DFT results

formula, space group, case, method, lattice parameter a [Å], ⟨d⟩ from the doped site to its 8 NNs [Å], volume change per atom [%]
B2 CuPd, "Pm3̄m, no. 221", "substitutional arsenic on the palladium site (As_Pd), sublattice concentration 1/16", DFT-r2SCAN, 2.981, 2.570, 0.116